Calculated properties

PBEsol run on V2MoGe6 (#21), (001) surface, film 6.6 angstroms in thickness finished: specific surface energy = 1.72 J m-2
WC run on Ba2PtPdGa6 (#166), (11-20) surface, film 6.5 angstroms in thickness (remark: doubtful: it includes the strain energy of another functional's geometry) finished: specific surface energy = 0.90 J m-2
PET-OMat-S (machine-learned potential) run on Cu2InAlTe4 (#82), (100) surface, film 12.2 angstroms in thickness finished: specific surface energy = 0.48 J m-2
HSE06 run on MgNiSi (P4/nmm), (100) surface, 7.7 Å film (remark: doubtful: it includes the strain energy of another functional's geometry) finished: specific surface energy = 1.25 J m-2
PET-OMat-S (machine-learned potential) run on MgV4AlC2 (#187), (11-20) surface, film 5.8 angstroms in thickness finished: specific surface energy = 2.51 J m-2
HISS+SOC run on IrPt (#129), (100) surface, film 6.8 angstroms in thickness (remark: doubtful: it includes the strain energy of another functional's geometry) finished: specific surface energy = 2.69 J m-2
SOGGA run on CdHg4S2Se3 (#44), (100) surface, film 8.5 angstroms in thickness (remark: doubtful: it includes the strain energy of another functional's geometry) finished: specific surface energy = 0.23 J m-2
r²SCAN+D3(BJ)-ATM run on LiPoO2Br (P21/m), (001) surface, 14.3 Å film finished: specific surface energy = 0.94 J m-2
r2SCAN run on NaRuPb2O6 (P21/c), (001) surface, 8.1 Å film (remark: doubtful: the cells may differ in a second way, such as a distortion that only some of them made, so their differences needn't come from the stated change) finished: specific surface energy = 0.60 J m-2
MS0 run on YIrBi (P-62m), (10-10) surface, 13.1 Å film (remark: doubtful: it includes the strain energy of another functional's geometry) finished: specific surface energy = 1.16 J m-2
optPBE-vdW run on Sr6PtBi2 (P-62m), (10-10) surface, 7.6 Å film (remark: doubtful: it includes the strain energy of another functional's geometry) finished: specific surface energy = 0.50 J m-2
LDA run on Ti2NbCN2 (#139), (110) surface, film 8.6 angstroms in thickness (remark: doubtful: it includes the strain energy of another functional's geometry) finished: specific surface energy = 1.82 J m-2